DFT results

Formula	System	Functional	Remark	Principal ²⁹Si hyperfine value (smallest in size) [MHz]	Principal ²⁹Si hyperfine value (middle in size) [MHz]	Principal ²⁹Si hyperfine value (largest in size) [MHz]
silicon-I	substitutional N atom neighboring a substitutional Au atom, charge 0, spin 1, about C3v symmetry, nucleus: Si with 4 Si at 2.35 to 2.36 Å, 7.7 Å from the atom with the most spin, mean of 6 alike	HSE06	the ground state is unsure; the isotropic part lacks core polarization	-2.75	-2.86	-5.94